First-principles data

YHfRu2 (100) (P4/mmm), YHf-terminated, with 2 Ru beneath by r2SCAN meta-GGA -> work function 3.41 eV
Pb6B10O21 (P-1), B vacancy by HSE06 hybrid DFT (remark: further charges may be stable) -> E(+/0) - E_VBM 1.38 eV, E_CBM - E(+/0) 2.98 eV, E(0/-) - E_VBM 1.60 eV, E_CBM - E(0/-) 2.76 eV, E(-/3-) - E_VBM 1.71 eV, E_CBM - E(-/3-) 2.65 eV
Li7TaO6 (R3), point defect Ta_Li, Wyck. 3a, frac. coords. 0 0 0 by HSE06 hybrid DFT -> E(+/0) - E_VBM 4.90 eV, E_CBM - E(+/0) 1.20 eV, E(0/-) - E_VBM 5.08 eV, E_CBM - E(0/-) 1.02 eV, E(-/2-) - E_VBM 5.87 eV, E_CBM - E(-/2-) 0.23 eV
ordered Hf0.25Zr0.75O2 (P1), point defect F_O, Wyck. 1a, frac. coords. 0.34 0.36 0.4 by r2SCAN with HSE06 band edges -> E(+/0) - E_VBM 4.93 eV, E_CBM - E(+/0) 0.61 eV